Computed values

hexagonal niobium nitride (101̄0)/chalcopyrite copper aluminum ditelluride (110)
functional: r2SCAN+rVV10
remark: this method failed a lab check: work of separation
interfacial work of separation: 0.68 J/m²

KTa₀.₂₅Nb₀.₇₅O₃/potassium niobate heterostructure on NaTa₀.₂₅Nb₀.₇₅O₃(001)
functional: a dielectric-dependent hybrid + SOC
valence band offset Ev(KTa₀.₂₅Nb₀.₇₅O₃) − Ev(KNbO₃): -0.047 eV
theoretical band gap Eg of KTa₀.₂₅Nb₀.₇₅O₃: 3.143 eV
theoretical band gap Eg of KNbO₃: 2.996 eV

K on GaSb(001)
functional: DFT (r2SCAN)
areal energy density of the interface: -0.65 J/m²

monoclinic ditellurium pentoxide (001)/wolframite nickel tungstate (120)
functional: r2SCAN+rVV10
interfacial work of separation: 0.88 J/m²
shortest nearest-neighbor distance across the interface: 1.96 Å
interfacial dipole: -0.38 eV

C substituting for Ge or Si at the SiO₂/Si₀.₇₅Ge₀.₂₅(001) interface, 1.66×10¹⁴ per cm²
functional: hybrid DFT (HSE06)
remark: energies inside the oxide are probably several eV too high; an idealized interface; this method failed its lab check
ΔE (substituting for Ge in bulk Si₀.₇₅Ge₀.₂₅, relative to the main interface site): 0.92 eV
substitutional impurity energy on the silicon site in the second atomic plane of Si₀.₇₅Ge₀.₂₅, referenced to the principal interface site: 0.00 eV
ΔE (substituting for Si in bulk SiO₂, relative to the main interface site): 5.76 eV

rhombohedral Ba₃As₂O₈(0001)/hexagonal zinc oxide (112̄0)
functional: r2SCAN+rVV10
interfacial work of separation: 0.77 J/m²
shortest nearest-neighbor distance across the interface: 2.04 Å
interfacial dipole: -1.90 eV

tin selenide (100) (Pnma) on tetragonal AlInP₂(100) [zincblende (110)]
functional: r2SCAN+rVV10 with HSE06 band edges
valence band offset Ev(SnSe) − Ev(AlInP₂): 0.55 eV
conduction band offset Ec(SnSe) − Ec(AlInP₂): -0.66 eV

P4/nmm Ta2Se(001) on P-4m2 HgCdTe2(001) [zincblende (100)]
functional: r2SCAN+rVV10 with HSE06 band edges
remark: this method failed a lab check: a barrier's change between two metals on one substrate
electron injection barrier: -0.45 eV
hole injection barrier: 0.88 eV

Pt₃Ti gate on zirconia
functional: r2SCAN with HSE06 band edges
remark: a learned potential made the glass; doubtful
hole injection barrier: 3.249 eV

D03 triiron aluminide (110) deposited on perovskite gadolinium scandate (001)
functional: r2SCAN+rVV10 with HSE06 band edges
remark: this method failed a lab check: a barrier's change between two metals on one substrate; 4f levels left out
electron injection barrier: 2.72 eV
hole injection barrier: 3.56 eV

titanium disilicide (010) (Cmcm)/rhombohedral Ge₄As₂Te₇(0001)
functional: r2SCAN+rVV10
remark: this method failed a lab check: work of separation
interfacial work of separation: 1.40 J/m²

cubic scandium trialuminide (100)/tetragonal HgCdTe₂(001) [zincblende (100)]
functional: r2SCAN+rVV10
remark: this method failed a lab check: work of separation
interfacial work of separation: 1.08 J/m²

crystalline Nb₃Ir gate on alumina, with 4.5 O/nm² at the interface
functional: r2SCAN with HSE06 band edges
remark: a learned potential made the glass; doubtful
hole injection barrier: 4.109 eV

zirconium disilicide in contact with CdZnTe₂(001)
functional: DFT (r2SCAN)
areal energy density of the interface: 0.29 J/m²

cubic aluminum phosphide (110) on tetragonal zinc silicon arsenide (110), fit 2
functional: hybrid DFT (HSE06)
remark: this method missed its lab check
valence band offset Ev(AlP) − Ev(ZnSiAs₂): -0.90 eV
conduction band offset Ec(AlP) − Ec(ZnSiAs₂): -0.33 eV

tungsten in contact with beryllium telluride (110)
functional: r2SCAN with HSE06 band edges
remark: this method failed a lab check: a barrier's change between two contacts on one III–V crystal; this method failed a lab check: a barrier's change between two nitrides or other such compounds on Si or Ge
electron injection barrier: 1.41 eV
hole injection barrier: 1.00 eV

Fm-3m Ar(100) on I4/mmm K2MgH4(001)
functional: r2SCAN+rVV10
interfacial work of separation: 0.10 J/m²
shortest nearest-neighbor distance across the interface: 3.49 Å
interfacial dipole: -0.12 eV

Ag(111) on BeAl2O4(101) (olivine structure)
functional: r2SCAN+rVV10 with HSE06 band edges
electron injection barrier: 4.92 eV

silica(100) (I4̄2d)/hexagonal titanium(0001)
functional: r2SCAN+rVV10
remark: an idealized interface; this method failed its lab check
static (relaxed-ion) inverse interfacial capacitance: -2.7 m²/F
additional equivalent oxide thickness (EOT) including ionic relaxation: -0.9 Å

orthorhombic antimony selenide (100) on orthorhombic strontium hafnate (001)
functional: r2SCAN+rVV10 with HSE06 band edges
valence band offset Ev(Sb₂Se₃) − Ev(SrHfO₃): 2.09 eV
conduction band offset Ec(Sb₂Se₃) − Ec(SrHfO₃): -2.31 eV

monoclinic aluminum niobate (201̄)/trigonal tellurium(101̄0)
functional: r2SCAN+rVV10
interfacial work of separation: 0.26 J/m²
shortest nearest-neighbor distance across the interface: 3.11 Å
interfacial dipole: 0.53 eV

trigonal silica(011̄1) on tetragonal InGaAs₂(100) [zincblende (110)]
functional: r2SCAN+rVV10 with HSE06 band edges
valence band offset Ev(SiO₂) − Ev(InGaAs₂): -3.77 eV
conduction band offset Ec(SiO₂) − Ec(InGaAs₂): 3.54 eV

crystalline Pt₃Ni gate on alumina, with 2 O/nm² at the interface
functional: r2SCAN with HSE06 band edges
remark: a learned potential made the glass; doubtful
hole injection barrier: 2.793 eV

cubic zinc selenide (110)/cubic tin telluride (110)
functional: r2SCAN+rVV10
interfacial work of separation: 0.25 J/m²
shortest nearest-neighbor distance across the interface: 2.77 Å
interfacial dipole: 0.32 eV